amorphous InGaZnO4 of low density (5.53 g/cm³), Zn atom (neighbours O at 1.85, 1.97 and 2.02 Å; nearest metal Zn at 2.97 Å; 4.24 Å from the defect) at an O vacancy holding one H (charge 0; as H on metal; the missing O was bonded to 1 In and 2 Ga; nearest metals Ga at 1.7 Å, In at 2.3 Å, Ga at 2.5 Å, Ga at 3.5 Å and Zn at 3.6 Å) by LAK on r²SCAN geometries (remark: not checked against measurements; a learned potential made the glass; it may ionize in a larger cell; the isotropic part lacks core polarization; this form is never the stable one in HSE06) -> isotropic ⁶⁷Zn hyperfine coupling 112 MHz, principal ⁶⁷Zn hyperfine value (smallest in size) 103 MHz, principal ⁶⁷Zn hyperfine value (middle in size) 106 MHz, principal ⁶⁷Zn hyperfine value (largest in size) 127 MHz
amorphous Ga-Zn-O with Ga:Zn = 1:5, Zn atom (neighbours O at 1.93, 1.99 and 2.01 Å; nearest metal Zn at 2.81 Å; 2.44 Å from the defect) at an O vacancy holding one H (charge 0; as H on metal; the missing O was bonded to 5 Zn; nearest metals Zn at 2.0 Å, Zn at 2.2 Å, Zn at 2.2 Å, Zn at 2.4 Å and Zn at 2.4 Å) by HSE06 on r²SCAN geometries (remark: not checked against measurements; a learned potential made the glass; it may ionize in a larger cell; the isotropic part lacks core polarization; this form is never the stable one in HSE06) -> isotropic ⁶⁷Zn hyperfine coupling 241 MHz, principal ⁶⁷Zn hyperfine value (smallest in size) 230 MHz, principal ⁶⁷Zn hyperfine value (middle in size) 233 MHz, principal ⁶⁷Zn hyperfine value (largest in size) 259 MHz
amorphous In-Ga-Zn-O (In:Ga:Zn = 5:1:6), Zn atom (neighbours O at 1.90, 1.96, 2.00 and 2.22 Å; nearest metal Zn at 3.02 Å; 2.61 Å from the defect) at interstitial H (charge 0; as H on metal; nearest metals Ga at 1.8 Å, Zn at 2.6 Å, Zn at 2.7 Å, Ga at 2.7 Å and In at 3.1 Å) by r²SCAN (remark: a learned potential made the glass; the isotropic part lacks core polarization; this form is never the stable one in HSE06) -> isotropic ⁶⁷Zn hyperfine coupling -12.1 MHz, principal ⁶⁷Zn hyperfine value (smallest in size) -11.6 MHz, principal ⁶⁷Zn hyperfine value (middle in size) -12.1 MHz, principal ⁶⁷Zn hyperfine value (largest in size) -12.4 MHz
amorphous Ga-Zn-O with Ga:Zn = 1:2, Zn atom (neighbours O at 1.90, 1.96 and 2.02 Å; nearest metal Zn at 2.79 Å; 1.71 Å from the defect) with the most spin in its sphere at an O vacancy (charge +1; the missing O was bonded to 4 Zn; nearest metals Zn at 1.7 Å, Zn at 2.1 Å, Zn at 2.1 Å, Zn at 2.6 Å and Zn at 3.2 Å) by HSE06 on r²SCAN geometries (remark: not checked against measurements; a learned potential made the glass; the isotropic part lacks core polarization; this form is never the stable one in HSE06) -> isotropic ⁶⁷Zn hyperfine coupling 322 MHz, principal ⁶⁷Zn hyperfine value (smallest in size) 310 MHz, principal ⁶⁷Zn hyperfine value (middle in size) 312 MHz, principal ⁶⁷Zn hyperfine value (largest in size) 342 MHz
amorphous In-Ga-Zn oxide (In:Ga:Zn = 1:3:6), Zn atom (neighbours O at 1.97, 2.03, 2.09 and 2.10 Å; H at 1.70 Å; nearest metal Zn at 2.95 Å; 1.7 Å from the defect) at interstitial H (charge 0; as H on metal; nearest metals Zn at 1.7 Å, In at 2.3 Å, Zn at 2.5 Å, Ga at 2.6 Å and Ga at 3.2 Å) by LAK on r²SCAN geometries (remark: a learned potential made the glass; the structure isn't a minimum in HSE06; the isotropic part lacks core polarization; this form is never the stable one in HSE06) -> isotropic ⁶⁷Zn hyperfine coupling -56.6 MHz, principal ⁶⁷Zn hyperfine value (smallest in size) -40.6 MHz, principal ⁶⁷Zn hyperfine value (middle in size) -56.0 MHz, principal ⁶⁷Zn hyperfine value (largest in size) -73.2 MHz
amorphous In-Zn-O with In:Zn = 1:3, Zn atom (neighbours O at 1.91, 1.94 and 1.96 Å; nearest metal Zn at 2.97 Å; 2.37 Å from the defect) at an O vacancy (charge +1; the missing O was bonded to 4 Zn; nearest metals Zn at 1.9 Å, Zn at 2.1 Å, Zn at 2.3 Å, Zn at 2.4 Å and Zn at 3.4 Å) by LAK on r²SCAN geometries (remark: not checked against measurements; a learned potential made the glass; the structure isn't a minimum in HSE06; it may ionize in a larger cell; the isotropic part lacks core polarization; this form is never the stable one in HSE06) -> isotropic ⁶⁷Zn hyperfine coupling 11.3 MHz, principal ⁶⁷Zn hyperfine value (smallest in size) 8.4 MHz, principal ⁶⁷Zn hyperfine value (middle in size) 9.1 MHz, principal ⁶⁷Zn hyperfine value (largest in size) 16.3 MHz
amorphous Ga-Zn-O with Ga:Zn = 1:1, Zn atom (neighbours O at 1.90, 1.93 and 1.94 Å; nearest metal Ga at 2.82 Å; 2.62 Å from the defect) at an O vacancy (charge +1; the missing O was bonded to 2 Ga and 1 Zn; nearest metals Ga at 1.8 Å, Ga at 1.9 Å, Zn at 2.6 Å, Ga at 3.5 Å and Ga at 3.8 Å) by r²SCAN (remark: not checked against measurements; a learned potential made the glass; the isotropic part lacks core polarization; this form is never the stable one in HSE06) -> isotropic ⁶⁷Zn hyperfine coupling -2.9 MHz, principal ⁶⁷Zn hyperfine value (smallest in size) -2.0 MHz, principal ⁶⁷Zn hyperfine value (middle in size) -3.1 MHz, principal ⁶⁷Zn hyperfine value (largest in size) -3.5 MHz
amorphous In-Ga-Zn-O (In:Ga:Zn = 1:1:4), Zn atom (neighbours O at 1.93, 1.95 and 1.95 Å; nearest metal Zn at 2.85 Å; 1.87 Å from the defect) at an O vacancy (charge +1; the missing O was bonded to 4 Zn; nearest metals Zn at 1.9 Å, Zn at 1.9 Å, Zn at 2.7 Å, Zn at 2.7 Å and Zn at 3.4 Å) by r²SCAN (remark: not checked against measurements; a learned potential made the glass; it may ionize in a larger cell; the isotropic part lacks core polarization; this form is never the stable one in HSE06) -> isotropic ⁶⁷Zn hyperfine coupling 109 MHz, principal ⁶⁷Zn hyperfine value (smallest in size) 99.0 MHz, principal ⁶⁷Zn hyperfine value (middle in size) 104 MHz, principal ⁶⁷Zn hyperfine value (largest in size) 124 MHz
amorphous In-Ga-Zn-O (In:Ga:Zn = 4:2:3), Zn atom (neighbours O at 1.90, 1.91, 2.07 and 2.42 Å; nearest metal Zn at 2.85 Å; 2.22 Å from the defect) at an O vacancy (charge +1; the missing O was bonded to 1 In, 1 Ga and 2 Zn; nearest metals Ga at 1.9 Å, Zn at 2.2 Å, Zn at 2.2 Å, In at 2.9 Å and Ga at 3.2 Å) by r²SCAN (remark: not checked against measurements; a learned potential made the glass; the isotropic part lacks core polarization; this form is never the stable one in HSE06) -> isotropic ⁶⁷Zn hyperfine coupling 42.5 MHz, principal ⁶⁷Zn hyperfine value (smallest in size) 37.6 MHz, principal ⁶⁷Zn hyperfine value (middle in size) 38.5 MHz, principal ⁶⁷Zn hyperfine value (largest in size) 51.4 MHz
amorphous In-Zn oxide (In:Zn = 1:5), Zn atom (neighbours O at 1.95, 2.01, 2.03 and 2.15 Å; nearest metal Zn at 2.79 Å; 3.93 Å from the defect) at interstitial H (charge 0; as H on metal; nearest metals Zn at 1.7 Å, Zn at 1.7 Å, Zn at 2.4 Å, Zn at 2.7 Å and Zn at 2.8 Å) by HSE06 on r²SCAN geometries (remark: a learned potential made the glass; the isotropic part lacks core polarization; this form is never the stable one in HSE06) -> isotropic ⁶⁷Zn hyperfine coupling -7.9 MHz, principal ⁶⁷Zn hyperfine value (smallest in size) -6.3 MHz, principal ⁶⁷Zn hyperfine value (middle in size) -8.2 MHz, principal ⁶⁷Zn hyperfine value (largest in size) -9.2 MHz
amorphous In-Ga-Zn-O (In:Ga:Zn = 1:4:1), Zn atom (neighbours O at 1.89, 1.89, 2.15 and 2.32 Å; nearest metal Ga at 2.79 Å; 4.29 Å from the defect) at an O vacancy (charge +1; the missing O was bonded to 1 In and 2 Ga; nearest metals Ga at 1.7 Å, Ga at 2.2 Å, In at 2.5 Å, Ga at 3.1 Å and Ga at 3.4 Å) by r²SCAN (remark: not checked against measurements; a learned potential made the glass; the isotropic part lacks core polarization; this form is never the stable one in HSE06) -> isotropic ⁶⁷Zn hyperfine coupling 15.8 MHz, principal ⁶⁷Zn hyperfine value (smallest in size) 15.1 MHz, principal ⁶⁷Zn hyperfine value (middle in size) 15.8 MHz, principal ⁶⁷Zn hyperfine value (largest in size) 16.5 MHz
amorphous Ga-Zn-O with Ga:Zn = 2:1, Zn atom (neighbours O at 1.92, 1.95 and 2.01 Å; nearest metal Ga at 2.85 Å; 1.58 Å from the defect) at an O vacancy (charge +1; the missing O was bonded to 2 Ga and 1 Zn; nearest metals Zn at 1.6 Å, Ga at 1.7 Å, Ga at 3.1 Å, Ga at 3.3 Å and Ga at 3.3 Å) by r²SCAN (remark: not checked against measurements; a learned potential made the glass; the isotropic part lacks core polarization; this form is never the stable one in HSE06) -> isotropic ⁶⁷Zn hyperfine coupling 306 MHz, principal ⁶⁷Zn hyperfine value (smallest in size) 294 MHz, principal ⁶⁷Zn hyperfine value (middle in size) 296 MHz, principal ⁶⁷Zn hyperfine value (largest in size) 328 MHz